DFT results

- the gas-phase ion-pair formation e⁻ + AlCl2(OH) → AlCl2⁺ + OH⁻ + e⁻: r2SCAN-D4//ωB97X-D3(BJ) (remark: not checked against measurements) thermochemical threshold energy at 0 K 11.56 eV
- gas-phase dissociative ionization e⁻ + MnCp(NH2) → MnCp + NH2⁺ + 2 e⁻: ωB97M-V//ωB97X-D3(BJ) (remark: not checked against measurements) thermochemical threshold energy at 0 K 14.50 eV
- gas-phase dissociative ionization e⁻ + ZrCl(OMe) → Zr(OMe)⁺ + Cl + 2 e⁻: PBE0-D3(BJ)//ωB97X-D3(BJ) (remark: not checked against measurements; a ground state's spin is unsure) thermochemical threshold energy at 0 K 11.09 eV
- the gas-phase dissociative electron attachment e⁻ + B(allyl)Me2 → BMe2 + allyl⁻: ωB97M-V//ωB97X-D3(BJ) (remark: not checked against measurements) thermochemical threshold energy at 0 K 3.30 eV
- the gas-phase dissociative ionization e⁻ + SiH2Br2 → SiH2Br⁺ + Br + 2 e⁻: ωB97M-V//ωB97X-D3(BJ) (remark: not checked against measurements) thermochemical threshold energy at 0 K 11.60 eV
- the gas-phase dissociative ionization e⁻ + SiFBr2 → SiBr2⁺ + F + 2 e⁻: PBE0-D3(BJ)//ωB97X-D3(BJ) (remark: not checked against measurements) thermochemical threshold energy at 0 K 13.74 eV
- e + Ir(OH)<sub>2</sub> → OH + Ir(OH)+ + 2e (dissociative ionization, gas phase): B2GP-PLYP-D3(BJ)//ωB97X-D3(BJ) (remark: not checked against measurements; a ground state's spin is unsure) thermochemical threshold energy at 0 K 12.64 eV
- gas-phase ion-pair formation e⁻ + Ir(thd)(CO)2 → Ir(thd)(CO)⁻ + CO⁺ + e⁻, thd: 2,2,6,6-tetramethyl-3,5-heptanedionato: B2GP-PLYP-D3(BJ)//ωB97X-D3(BJ) (remark: not checked against measurements) thermochemical threshold energy at 0 K 15.42 eV
- dissociative ionization of gaseous NiHI into NiI + H⁺ + 2 e⁻ by electron impact: B2GP-PLYP-D3(BJ)//ωB97X-D3(BJ) (remark: not checked against measurements) thermochemical threshold energy at 0 K 15.19 eV
- gas-phase dissociative electron attachment e⁻ + nBu → C2H5⁻ + C2H4, parent molecule: butyl radical: r2SCAN-D4//ωB97X-D3(BJ) (remark: not checked against measurements) thermochemical threshold energy at 0 K 1.42 eV
- the gas-phase dissociative ionization e⁻ + HNEtMe → CH2NHMe⁺ + CH3 + 2 e⁻, parent molecule: ethylmethylamine: B2GP-PLYP-D3(BJ)//ωB97X-D3(BJ) (remark: this method's mean absolute error is over its lab check's limit) thermochemical threshold energy at 0 K 9.13 eV
- the gas-phase dissociative ionization e⁻ + Zn(iBu) → Zn + iBu⁺ (rearranged) + 2 e⁻: ωB97M-V//ωB97X-D3(BJ) (remark: not checked against measurements; unsure, as CCSD(T) disagrees) thermochemical threshold energy at 0 K 6.86 eV
- gas-phase dissociative electron attachment e⁻ + InEt2(hmds) → InEt2 + hmds⁻, hmds: bis(trimethylsilyl)amido: r2SCAN-D4//ωB97X-D3(BJ) (remark: not checked against measurements) thermochemical threshold energy at 0 K 0.92 eV
- reaction HfCl(g) + e⁻ → Hf⁺(g) + Cl⁻(g) + e⁻: PBE0-D3(BJ)//ωB97X-D3(BJ) (remark: not checked against measurements; includes a large, rough spin-orbit shift; an atom's spin-orbit lowering may be too small) thermochemical threshold energy at 0 K 8.10 eV
- the gas-phase dissociative ionization e⁻ + InCl3(NH3) → InCl3 + NH3⁺ + 2 e⁻: r2SCAN-D4//ωB97X-D3(BJ) (remark: not checked against measurements) thermochemical threshold energy at 0 K 11.18 eV
- dissociative electron capture by gaseous BrF<sub>2</sub> to give BrF⁻ and atomic fluorine: ωB97M-V//ωB97X-D3(BJ) (remark: not checked against measurements) thermochemical threshold energy at 0 K -1.08 eV
- gas-phase dissociative electron attachment e⁻ + SeH(NHMe) → SeH + NHMe⁻: r2SCAN-D4//ωB97X-D3(BJ) (remark: not checked against measurements) thermochemical threshold energy at 0 K 1.76 eV
- gas-phase dissociative ionization e⁻ + Zr(MeCp)2 → Zr(MeCp) + MeCp⁺ + 2 e⁻: r2SCAN-D4//ωB97X-D3(BJ) (remark: not checked against measurements; a ground state's spin is unsure) thermochemical threshold energy at 0 K 12.35 eV
- the gas-phase dissociative electron attachment e⁻ + SnMe3(NH2) → SnMe2(NH2) + CH3⁻: PBE0-D3(BJ)//ωB97X-D3(BJ) (remark: not checked against measurements) thermochemical threshold energy at 0 K 2.83 eV
- gas-phase ion-pair formation e⁻ + SiF3(dmae) → SiF2(dmae)⁺ + F⁻ + e⁻, dmae: 2-dimethylaminoethoxo: ωB97M-V//ωB97X-D3(BJ) (remark: not checked against measurements) thermochemical threshold energy at 0 K 8.25 eV
- gas-phase dissociative ionization e⁻ + CuF(vtms) → CuF + SiMe3(vinyl)⁺ + 2 e⁻, vtms: vinyltrimethylsilane: B2GP-PLYP-D3(BJ)//ωB97X-D3(BJ) (remark: not checked against measurements) thermochemical threshold energy at 0 K 11.29 eV
- e + IrF<sub>3</sub>(OH) → OH + IrF<sub>3</sub>+ + 2e (dissociative ionization, gas phase): r2SCAN-D4//ωB97X-D3(BJ) (remark: not checked against measurements; includes a large, rough spin-orbit shift; a ground state's spin is unsure) thermochemical threshold energy at 0 K 14.21 eV
- the gas-phase dissociative ionization e⁻ + Si(CF3) → Si⁺ + CF3 + 2 e⁻: PBE0-D3(BJ)//ωB97X-D3(BJ) (remark: not checked against measurements) thermochemical threshold energy at 0 K 10.91 eV
- gas-phase dissociative electron attachment e⁻ + AsH2(NHMe) → AsH2 + NHMe⁻: PBE0-D3(BJ)//ωB97X-D3(BJ) (remark: not checked against measurements) thermochemical threshold energy at 0 K 2.15 eV
- electron-impact ion-pair formation from gas-phase SiH<sub>3</sub>Br giving SiH<sub>2</sub>Br⁺ and H⁻: PBE0-D3(BJ)//ωB97X-D3(BJ) (remark: not checked against measurements) thermochemical threshold energy at 0 K 10.95 eV
- gas-phase electron-impact dissociative ionization e + SiHFBrI → SiHFBr⁺ + I + 2e: ωB97M-V//ωB97X-D3(BJ) (remark: not checked against measurements) thermochemical threshold energy at 0 K 11.01 eV
- production of O<sub>2</sub>CH⁻ plus Zn(O<sub>2</sub>CH) by dissociative attachment of a free electron to vapor-phase Zn(O<sub>2</sub>CH)<sub>2</sub>: B2GP-PLYP-D3(BJ)//ωB97X-D3(BJ) (remark: not checked against measurements) thermochemical threshold energy at 0 K 1.00 eV
- gas-phase ion-pair formation e⁻ + SiH3(OPh) → SiH2(OPh)⁺ + H⁻ + e⁻: r2SCAN-D4//ωB97X-D3(BJ) (remark: not checked against measurements) thermochemical threshold energy at 0 K 10.20 eV
- the gas-phase dissociative ionization e⁻ + MoSCl2 → MoCl2⁺ + S + 2 e⁻: r2SCAN-D4//ωB97X-D3(BJ) (remark: not checked against measurements) thermochemical threshold energy at 0 K 13.31 eV
- the gas-phase dissociative electron attachment e⁻ + ZnH(tBu) → ZnH + tBu⁻: r2SCAN-D4//ωB97X-D3(BJ) (remark: not checked against measurements) thermochemical threshold energy at 0 K 2.49 eV
- the gas-phase dissociative ionization e⁻ + Pt(CO)3(PH3) → Pt(CO)3 + PH3⁺ + 2 e⁻: PBE0-D3(BJ)//ωB97X-D3(BJ) (remark: not checked against measurements) thermochemical threshold energy at 0 K 10.47 eV
- the gas-phase dissociative ionization e⁻ + GaMe(NMe3) → GaMe⁺ + NMe3 + 2 e⁻: B2GP-PLYP-D3(BJ)//ωB97X-D3(BJ) (remark: not checked against measurements) thermochemical threshold energy at 0 K 8.28 eV